r2SCAN on HSE06 geometries gives Co on Si's site in 4H-SiC (space group P63mc) (4H polytype, charge -1, spin 2, on the hexagonal site of Si, about Cs symmetry, nucleus: C with 3 Si at 1.84 to 1.85 Å and 1 Co at 2.00 Å, 2.0 Å from the atom with the most spin) (remark: the ground state is unsure; in a test radical the isotropic part was over 25% off the all-electron value) an A_iso(¹³C) of 11.8 MHz and an anisotropic ¹³C HFC A_aniso (A∥ = A_iso + 2A_aniso) of 3.81 MHz.